Calculated properties

With DFT (PBEsol), we obtain for Hf substituting for Zr (next to 12 Co and 4 Zr) in Zr3Co8In [P3m1] (11.1% Hf) a DOS near EF (about ±0.4 eV) of 1.261 states/eV per atom, a spin polarization near EF of -23.97 %, a total magnetization of the cell of 13.55 Bohr magnetons and a largest local spin magnetic moment μ_spin of 0.765 Bohr magnetons.
With TM, we obtain for a neutral Co vacancy in HfCoAl5 [P4/mmm] (28-atom cell) a DOS near EF (about ±0.4 eV) of 0.374 states/eV per atom.
Calculations on Fe substituting for Cu (6-fold site) in Co3Cu3S8 [R-3m] (1 in 6) with DFT (PBEsol) yield a DOS near EF (about ±0.4 eV) of 0.597 states/eV per atom, a spin polarization near EF of -11.52 %, a total magnetization of the cell of 1.417 Bohr magnetons and a largest local spin magnetic moment μ_spin of 1.090 Bohr magnetons.
Calculations on Au1 Pd3 Sb8 [R-3] with DFT (LDA) yield a DOS near EF (about ±0.4 eV) of 0.368 states/eV per atom.
Calculations on B2 Mo3 [P4/mbm] with DFT (PBEsol) yield a DOS near EF (about ±0.4 eV) of 0.527 states/eV per atom.
With MS-B86bl, we obtain for a neutral C vacancy (site 3 of 3) in Zr2CN [P3m1] (36-atom cell) a DOS near EF (about ±0.4 eV) of 0.266 states/eV per atom.
With DFT (PBEsol), we obtain for a Sb-for-Fe substitution (Sb_Fe) in L12 Fe3Pt [Pm-3m] (site fraction 1/24) a DOS near EF (about ±0.4 eV) of 1.162 states/eV per atom, a spin polarization near EF of -25.88 %, a total magnetization of the cell of 60.32 Bohr magnetons and a largest local spin magnetic moment μ_spin of 2.695 Bohr magnetons.
Calculations on a neutral Zr-on-Nb antisite (Zr_Nb) in N6 Nb1 Ti4 Zr1 [P3m1] (48-atom simulation cell) with vdW-DF2 (remark: doubtful: the cells may differ in a second way, such as a distortion that only some of them made, so their differences needn't come from the stated change) yield a DOS near EF (about ±0.4 eV) of 0.425 states/eV per atom.
Calculations on a neutral interstitial H atom (H_i) in Ag5 Al3 [Cm] (32-atom simulation cell) with hybrid DFT (HSE06) yield a DOS near EF (about ±0.4 eV) of 0.186 states/eV per atom.
With hybrid DFT (HSE06), we obtain for a Mo-for-Ti substitution (Mo_Ti) (site 2 of 2) in Ga1 O1 Ti3 [Cmcm] (site fraction 1/18) a DOS near EF (about ±0.4 eV) of 0.402 states/eV per atom.
Calculations on the neutral N vacancy (V_N) (next to 1 Ga) in As1 Ga2 In2 N3 [R3m] (32-atom simulation cell) with DFT (r2SCAN) yield a DOS near EF (about ±0.4 eV) of 0.119 states/eV per atom.
Calculations on ThOsSi3 [I4mm] with r²SCAN-L yield a DOS near EF (about ±0.4 eV) of 0.356 states/eV per atom.